Compound  Symmetry  System  Theory  Result
Ni3Sn  Fm-3m  -  LAK  density of states within about 0.2 eV of the Fermi energy 0.724 states/eV per atom; average Fermi velocity 4.579 10⁵ m/s
triclinic HgGaCl4  P-1, No. 2  at p = 2 GPa  GW (G0W0 from r2SCAN)  computed band-gap energy 4.9 eV
orthorhombic Ti5NbIr6  Immm, No. 71  -  BLYP  density of states within about 0.4 eV of the Fermi energy 0.664 states/eV per atom
TiSeO  P31  on the lattice of GeSeO  PBEsol  harmonic mean of the directional hole effective masses 0.945 m0; C11 -10.87 GPa; C12 -6.21 GPa; C13 -16.90 GPa; C33 22.20 GPa